{"formula": "(10-10)-oriented Al2Ti6O surface", "sg": "P-3m1, #164", "case": "9.9 Å thick", "xc": "SCAN+rVV10", "remark": "doubtful: it includes the strain energy of another functional's geometry", "surface energy σ [J/m2]": 2.24}
{"formula": "(100)-oriented AlRh2Ti surface", "sg": "I4/mmm, #139", "case": "6.2 Å thick", "xc": "PET-MAD-S 1.6 (machine-learned potential)", "surface energy σ [J/m2]": 2.12}
{"formula": "(100)-oriented Cu4Au2Pt3 surface", "sg": "C2/m, #12", "case": "8.0 Å thick", "xc": "r²SCAN", "surface energy σ [J/m2]": 1.73}
{"formula": "(010)-oriented Y6SiTe3S2 surface", "sg": "C2/m, #12", "case": "12.2 Å thick", "xc": "HSE", "remark": "doubtful: it includes the strain energy of another functional's geometry", "surface energy σ [J/m2]": 0.85}
{"formula": "(100)-oriented Al5Ta4 surface", "sg": "I4/mmm, #139", "case": "8.8 Å thick", "xc": "GGA-PBEsol", "surface energy σ [J/m2]": 2.09}
{"formula": "(11-20)-oriented ordered Ca2NBr0.5I0.5 surface", "sg": "R-3m, #166", "case": "3.7 Å thick", "xc": "rev-vdW-DF2", "remark": "doubtful: it includes the strain energy of another functional's geometry", "surface energy σ [J/m2]": 0.63}
{"formula": "(110)-oriented Ag5Zr surface", "sg": "P4/mmm, #123", "case": "4.1 Å thick", "xc": "EAM (force field)", "surface energy σ [J/m2]": 1.17}
{"formula": "(11-20)-oriented FeYGe2 surface", "sg": "R-3m, #166", "case": "8.0 Å thick", "xc": "MACE-MPA-0 (machine-learned potential)", "remark": "not the ground state", "surface energy σ [J/m2]": 1.12}
{"formula": "(100)-oriented ThCr2Si2-type Ir2GdSi2 surface", "case": "8.1 Å thick", "xc": "HSE", "remark": "not the ground state; doubtful: it includes the strain energy of another functional's geometry", "surface energy σ [J/m2]": 2.29}
{"formula": "(110)-oriented BiNbZr2 surface", "sg": "P4/mmm, #123", "case": "12.9 Å thick", "xc": "HSE03", "remark": "doubtful: it includes the strain energy of another functional's geometry", "surface energy σ [J/m2]": 1.34}
{"formula": "(11-20)-oriented AgPdZr surface", "sg": "P6_3/mmc, #194", "case": "4.7 Å thick", "xc": "GGA-PBEsol", "surface energy σ [J/m2]": 1.46}
{"formula": "(010)-oriented Al2Cs2P2S surface", "sg": "C2/m, #12", "case": "5.9 Å thick", "xc": "WC", "remark": "doubtful: it includes the strain energy of another functional's geometry", "surface energy σ [J/m2]": 0.49}